Calculated properties

Compound, Symmetry, Method, Calculated band gap [eV]
Sn3WO8, Immm, DFT (PBEsol), 0.00
Cs2CaHgF6, Fm-3m, GW (G0W0 from PBE), 6.17